First-principles data

We ran ωB97X-D3(BJ) on the encounter complex in the gas-phase protolytic reaction of Al(CH$_{3}$)(NH$_{2}$)$_{2}$ with NH$_{3}$ yielding Al(NH$_{2}$)$_{3}$ and CH$_{4}$ (calculated as a singlet) and found that its interatomic distance R(Al-C) for the bond cleaved during the reaction is 1.97 Å, its Mayer bond order of the reaction's scissile Al–C bond is 1.07, its interatomic distance R(H-N) for the bond cleaved during the reaction is 1.01 Å, its Mayer bond order of the reaction's scissile H–N bond is 0.96, its distance between the Al and N atoms that become bonded in the reaction is 2.08 Å and its Mayer bond order of the Al–N bond formed in the reaction is 0.48.
We ran ωB97X-D3(BJ) on an intermediate of the gas-phase ligand exchange MnCp2 + Al(CH3)3 → Mn(CH3)Cp + Al(CH3)2Cp (sextet, with both the old and the new bonds) and found that its distance between the Al and C atoms that become bonded in the reaction is 2.14 Å and its Mayer bond order of the Al–C bond formed in the reaction is 0.80.